At the r2SCAN meta-GGA level, the Σ89 (850)[001] symmetric tilt grain boundary in fcc Rh shows a closest Rh-Rh approach of 2.37 Å.